Simulation summary

| Formula | Space group | System | Theory | Remark | Work function [eV] |
|---|---|---|---|---|---|
| CsMo3Te3 | P63/m | (0001) surface, 11.4 Å film | GGA-PBEsol | - | 4.21 |
| Bi2 Nb4 Si1 | - | thin (100)-oriented layer, slab thickness of about 10 Å, indexed in the ordered cell, Nb atoms nearest the surface replaced with Ta | HSE03 | - | 4.44 |
| Ti6CN2 | P42/mnm | (001) surface, 18.2 Å film | mBEEF | - | 3.05 |
| Al2 Pd8 Sb1 | C2/m, No. 12 | (110) surface plane, 11.6-Å-thick slab | GGA-PBEsol | - | 4.58 |
| Ga3 Mg2 Ni1 | - | thin (010)-oriented layer, slab thickness of about 8 Å, indexed in the ordered cell, Mg atoms nearest the surface replaced with In | GGA-PBEsol | - | 4.18 |
| Hf1 Sc5 Zn6 | Cmmm, No. 65 | (010) surface plane, 7.0-Å-thick slab | HSE | - | 3.95 |
| As2 Cr1 Mo1 | Pmc2$_1$, No. 26 | (010) surface plane, 18.7-Å-thick slab | r2SCAN+rVV10 | - | 3.47 |
| Hf1 Mo8 Nb2 | C2/m, No. 12 | (110) surface plane, 9.3-Å-thick slab | r²SCAN | - | 3.71 |
| BaPdCuGa2 | P4/nmm | (110) surface, 6.5 Å film | LDA | - | 2.92 |
| N3 Sc2 Zr1 | Immm, No. 71 | (001) surface plane, 14.3-Å-thick slab | HSE | - | 2.11 |
| O6 Ta2 W1 | P4$_2$/mnm, No. 136 | (001) surface plane, 8.5-Å-thick slab | GGA-PBEsol | - | 3.31 |
| Ag2 Cu1 Se4 Sn1 | I-4, No. 82 | (100) surface plane, 14.7-Å-thick slab | HSEsol | - | 5.48 |
| Ga2 N5 Sc3 | - | thin (001)-oriented layer, film thickness ~8 Å, {110}-oriented with respect to the parent cubic axes, P in place of the outermost N | r²SCAN | doubtful | 4.49 |
| Pb2 S3 Se1 Sn2 | R-3m, No. 166 | (10-10) surface plane, 6.0-Å-thick slab | LAK | - | 4.27 |
| Nb$_2$CuC MAX phase | - | (11-20) surface plane, 4.7-Å-thick slab | r2SCAN+SOC | - | 3.65 |
| Al4 Ga2 La1 | Cmmm, No. 65 | (100) surface plane, 4.2-Å-thick slab | GGA-PBEsol | - | 4.08 |